formula	symmetry	case	method	remark	result	observed
Li2CaSnS4	I-42m	-	PBEsol	-	formation energy per atom -1.2 eV/atom	-
thallium dilead pentabromide	I4/mcm	-	HSE06+D3	-	cell volume per atom 31 Å3/atom	-
Li3AuN6	P3m1	-	r2SCAN	-	cell volume per atom 12 Å3/atom	-
RbPb4Bi3	R-3m	-	r2SCAN	-	formation energy per atom -0.1 eV/atom	-
strontium thiocyanate	C2/m	-	G0W0 with the Bethe-Salpeter equation (from r²SCAN)	-	calculated optical band gap (G0W0-BSE) 4.60 eV; lowest direct exciton energy (G0W0+BSE) 4.70 eV; calculated binding energy of the exciton associated with the optical gap 1.37 eV	-
Be4N2S	Fd-3m	-	r2SCAN	-	TD-DFT optical penetration depth δ_p at λ = 30.4 nm 41.9 nm; TD-DFT optical penetration depth δ_p at λ = 58.4 nm 8.1 nm; TD-DFT reflectivity R at λ = 30.4 nm 0.91 %; TD-DFT reflectivity R at λ = 58.4 nm 31.4 %	-
Ni2GaAl2Ge	P-4m2	-	r2SCAN	-	ρ 5.91 g/cm³; formation energy ΔE_cp relative to the most competing phases 65 meV/atom; cohesive energy 4.28 eV/atom; DOS at E_F 0.35 per eV per atom	-
Li8ZrO6	R-3	-	DD-r²SCANH with spin-orbit coupling	-	DD-r2SCANH minimum direct gap minus fundamental gap 0.26 eV	-
Ge2ON2	Cmc2_1	gap: HSE06, wavelength: 589, thickness: 500	r²SCAN+rVV10 with independent particles and HSE06's gap, at long wavelengths	-	independent-particle refractive index in the long-wavelength limit 1.90; IPA birefringence Δn(0) in the static limit 0.090	Ge2ON2 (phase not stated): refractive index = 1.8 (film, GeO2 layer nitrided by long ammonia anneal)
BaPb3F12	Cm	-	G0W0 with spin-orbit coupling	-	calculated E_gap 5.0 eV	-
Cu3GaTe2I2	P-4m2	-	HSE06	-	calculated E_gap 1.3 eV	-
Li6AlCrO4F4	R3m	-	r²SCAN+U	the magnetic order is undecided	magnetic moment per atom 0.0 μB per atom	-
Zr5Ga3H	P6_3/mcm	-	a learned potential, Reuss's bound at 300 K, on a structure that the potential relaxed and DFT didn't	-	bulk modulus in the Reuss approximation at 300 K computed with a machine-learned force field 113.4 GPa	-
TiVSi4	F222	compare: mixture	BEEF-vdW	-	DFT formation energy E_form (BEEF-vdW) -0.485 eV/atom; BEEF-vdW ensemble standard deviation of the formation energy 0.255 eV/atom; uncertainty in the energy above the competing-phase mixture 15 meV/atom; fraction of the ensemble in which it is lower in energy than the mixture of competing phases 13 %	-
Cs2Mg4In2P3	I4/mmm	wavelength: 633, thickness: 10	r2SCAN	-	smallest principal value of ħω_p 0.42 eV; transparency bandwidth above the lowest plasmon energy 0.87 eV; reflectivity R(λ = 633 nm) 54 %; −ε′/ε″ (633 nm) 0.00; CIE 1976 lightness (L*) 63; a* value 22	-
Hg4ScF5	Cmmm	-	rev-vdW-DF2	-	ρ 8.05 g/cm³; formation energy ΔE_cp relative to the most competing phases 38 meV/atom	-